{"compound": "otherwise clean InP(111)A-2×2", "system": "reaction C(CH3)3* → H* + CH2C(CH3)2(g) (β-hydride elimination; the group's β H atom goes to the In atom that bore the alkyl) at two bonded surface atoms (In-C(CH3)3 and bare P), lateral cell area of 1.80 nm²", "method": "rev-vdW-DF2//r²SCAN+rVV10", "remark": "not checked against measurements; its electronic state is in doubt", "reaction energy (to the adsorbed products, before desorption) [eV]": 0.57, "desorption energy of the gaseous product [eV]": 0.60}
{"compound": "Se_S in free-standing puckered monolayer SnS", "method": "rev-vdW-DF2", "remark": "a lower bound, as the guest's own compounds aren't counted; not checked against measurements", "formation energy when neutral (Sn-rich, with Se from solid Se) [eV]": -0.65, "formation energy when neutral (S-rich, with Se from solid Se) [eV]": 0.19}
{"compound": "a-InGaZnO (In:Ga:Zn = 3:1:1)", "system": "O atom (bonded to 4 In at 2.05 to 2.53 Å), defect-free, melt-quenched sample 7", "method": "r²SCAN", "remark": "such values missed their lab check; a learned potential made the glass", "quadrupole coupling C_Q of ¹⁷O [MHz]": -2.41, "field-gradient asymmetry η": 0.38}
{"compound": "hafnon (hafnium(IV) silicate)", "system": "defect pair of an Al atom occupying a Si lattice site and an Al atom occupying a Si lattice site (AlSi–AlSi), defect charge of 0", "method": "r²SCAN", "remark": "such values missed their lab check", "initial-state O 1s binding-energy shift from the perfect crystal (one atom 3.4 Å from the defect's centre, the higher in value of 2 sorts there) [eV]": -0.19, "initial-state O 1s binding-energy shift from the perfect crystal (one atom 4.1 Å from the defect's centre) [eV]": -0.17, "initial-state O 1s binding-energy shift from the perfect crystal (one atom 4.2 Å from the defect's centre) [eV]": -0.07}
{"compound": "diffusion of the pair of substitutional S and a vacancy on Ru sites along the coincidence interface of RuAl(110) with Ta-terminated WC-type TaN(0001)", "system": "matched at 6:10 surface cells, rotated by 24.7°, TaN strained by 1.6% and -0.5%", "method": "RPBE", "remark": "the same calculation in r2SCAN missed its lab check; an idealized interface; the defect's lowest form includes an antisite, and might come apart; a path might leave an antisite behind", "migration barrier in the easiest direction minus the bulk's [eV]": 1.59, "migration barrier in the easiest direction minus the bulk's, plus the segregation energy [eV]": 0.58}
{"compound": "hydroxyl-covered (0001) facet of hexagonal-phase La2O3 (10.0 OH/nm²)", "system": "band of the Hf-O stretch of O bonded to Hf and three La (mixed with the skeletal bend at La bonded to eight O; one mode per cell) at the reacting site after the step O-HfCl3* + H2O → O-HfCl2(OH)* + HCl (earlier: HfCl4 binds at O-H and loses Cl as HCl), A_cell = 1.2 nm²", "method": "GGA-PBEsol", "remark": "one of several forms of this termination; the product may have lower forms", "mean length of the stretching bonds [Å]": 1.969}
{"compound": "OH-terminated m-ZrO2(-111) (4.5 bridging OH nm⁻²)", "system": "Si atom (bonded to 3 H and N, and to 2 O of the surface) of intact adsorbed trisilylamine, surface concentration Γ = 0.75 nm⁻²", "method": "r²SCAN ΔSCF on r²SCAN+rVV10 geometries", "remark": "its lab check passed, but had no case like this", "core-level Si 2p3/2 binding energy (from the vacuum level of the adsorbate-free surface, calibrated to one measured line) [eV]": 105.55}
{"compound": "GaP (F-43m) with 6.25% of the Ga atoms replaced by Be (1.5×10²¹ cm⁻³)", "system": "periodic dopants in charge state q = 0, undoped lattice parameters from r2SCAN, w/o SOC", "method": "r²SCAN", "remark": "not checked against measurements", "Fermi level below the valence band edge (undoped host with as many holes in rigid bands) [eV]": 0.335, "density of states at the Fermi level (undoped host with as many holes in rigid bands) [per eV per cm³]": 7.3e+21}
{"compound": "Ti2CN", "space_group": "No. 141", "system": "F at a vacancy trap on the Ti sublattice", "method": "RPBE on rescaled r²SCAN geometries", "remark": "not checked against measurements; the lowest interstitial has a host atom off its site, which may take a high barrier to reach; in the undisturbed crystal it would dissolve less, bind to vacancies much more strongly and perhaps move faster", "log10 of the vacancies per host atom needed to trap half of the F (100 °C)": -52.4, "log10 of the vacancies per host atom needed to trap half of the F (400 °C)": -29.1, "log10 of the vacancies per host atom needed to trap half of the F (800 °C)": -18.4}
{"compound": "polar orthorhombic hafnium(IV) oxide", "space_group": "No. 29", "system": "defect pair of a Sr atom occupying a Hf lattice site and an Y atom occupying a Hf lattice site (SrHf–YHf), charge 0, spin 1/2, about C1 symmetry, nucleus: Hf with 7 O at 2.06 to 2.27 Å, 2.1 Å from the atom with the most spin", "method": "DD-PBE0 on HSE06 geometries", "remark": "a lower, rearranged state exists; the electron may be partly the host's own", "net spin on the atom (in its Voronoi cell) [electrons]": -0.011}
{"compound": "H2O adsorbed on Mo(110) with a precoverage of 4.5 N(CH3)2 nm⁻²", "system": "lateral cell area: 1.12 nm²", "method": "optB88-vdW//rev-vdW-DF2", "remark": "the same calculation in rev-vdW-DF2 missed its lab check on clean surfaces", "adsorption energy (negative if bound) [eV]": -0.30}
{"compound": "β-trisilicon tetranitride", "system": "defect pair of a C atom occupying a Si lattice site and a Hf atom occupying a Si lattice site (CSi–HfSi), spin magnetic moments of 1 and 0 μB in charge states -1 and -2, respectively", "method": "HSE", "remark": "it has rearranged away from the named sites; the carrier changes its orbital on the way; one vibration describes it poorly; such barriers missed their lab check, and real ones can be far lower", "classical capture barrier from the configuration-coordinate curves (electron capture at charge -1) [eV]": 0.04, "Marcus capture barrier (electron capture at charge -1) [eV]": 0.02, "Marcus capture barrier (hole capture at charge -2) [eV]": 0.25}
{"compound": "amorphous Ga-Zn oxide (Ga:Zn = 5:1)", "system": "O atom (neighbours Ga at 1.86 Å (which has 4 O), Ga at 1.86 Å (4 O), Ga at 1.97 Å (4 O); 2.4 Å from the defect) at an O vacancy (charge 0; the missing O was bonded to 3 Ga; nearest metals Ga at 1.4 Å, Ga at 1.6 Å, Ga at 2.0 Å, Ga at 2.8 Å and Zn at 3.1 Å), 1 eV broadening, energy scale calibrated to ZnO's measured peak", "method": "LAK with a full core hole on r²SCAN geometries", "remark": "such values missed their lab check; a learned potential made the glass", "onset of the O K-edge absorption (where the cross-section reaches 0.25 Mb) [eV]": 532.53, "centroid of the O K-edge absorption (over 528 to 548 eV) [eV]": 538.65, "peak energy of the O K-edge absorption (1st of 3 peaks) [eV]": 534.2, "peak energy of the O K-edge absorption (2nd of 3 peaks) [eV]": 536.7, "peak energy of the O K-edge absorption (3rd of 3 peaks) [eV]": 543.3}
{"compound": "one additional C atom incorporated in an amorphous MoN matrix", "system": "in one cell, at the highest saddle of the easiest endless path, with nearby atoms Mo 1.91, N 1.95, Mo 2.07, Mo 2.22 Å away, without zero-point energy", "method": "PBEsol on rescaled r²SCAN geometries", "remark": "not checked against measurements; the glass itself settled at a saddle, which makes this unsure; for H in metallic glasses such barriers are mostly above the measured ones; a learned potential made the glass", "activation energy of permeation (per atom, from diamond) [eV]": 2.63, "activation energy of diffusion [eV]": 2.83}
{"compound": "the aqueous cleavage of the Si-Si bond of SiF3-SiH2F (a cluster model of silicon) by HF2⁻", "system": "3 further explicit waters, etchant at 1 mol/L, an alternative to the lowest path found, associative path", "method": "DLPNO-CCSD(T)/CBS//B3LYP-D4 plus ωB97M-V/SMD solvation", "remark": "this method missed its lab check", "Gibbs energy barrier at 25 °C (largest rise from the reactants or any minimum reached first) [kJ/mol]": 73.2}
{"compound": "rhodium aluminide (RhAl)", "space_group": "No. 221", "system": "random substitution of aluminum by magnesium, mean over directions with stationary atoms, defect-to-lattice-site ratio 11.8:100, or 24% of the aluminum positions", "method": "r²SCAN + Kubo-Greenwood on PBEsol geometries", "remark": "over 15% unsure, as the sampled cells differ; the extrapolation to zero broadening is over 20% unsure", "residual resistivity [μΩ cm]": 6.2, "residual resistivity per defect concentration [μΩ cm per % of sites]": 0.53}